DFT results

With r2SCAN, we obtain for HfZrCN in P-6m2, hexagonal (periodic 2/2 multilayer) a theoretical density of 9.995 g/cc, an average nearest-neighbor distance of 2.285 Å, an a of 3.239 Å, a c-axis length of 10.82 Å, a mean interatomic distance between nitrogen and its 6 nearest neighbouring atoms of 2.309 Å and a mean interatomic distance between carbon and its 6 nearest neighbouring atoms of 2.307 Å.
Calculations on Fe2Co2Ni3Pd3 in Pm (1 + 1 superlattice) with PBEsol yield a theoretical density of 10.06 g/cc, an average nearest-neighbor distance of 2.481 Å, an a of 4.379 Å, a length of lattice vector b of 2.605 Å, a c-axis length of 10.54 Å and a β (conventional cell) of 95.28 °.
Calculations on Fe<sub>3</sub>Pt<sub>4</sub>Ni in I4/mmm, tetragonal with PBEsol yield a theoretical density of 15.73 g/cc, an average nearest-neighbor distance of 2.637 Å, an a of 3.804 Å, a c-axis length of 14.69 Å and a mean interatomic distance between platinum and its 12 nearest neighbouring atoms of 2.659 Å.
Calculations on Co<sub>4</sub>ZrTiSi<sub>4</sub> in P4/mmm, tetragonal (periodic 1/1 multilayer) with r2SCAN yield a theoretical density of 6.254 g/cc, an average nearest-neighbor distance of 2.338 Å, an a of 3.677 Å, a c-axis length of 9.569 Å, a mean interatomic distance between zirconium and its 16 nearest neighbouring atoms of 2.947 Å and a mean interatomic distance between titanium and its 16 nearest neighbouring atoms of 2.917 Å.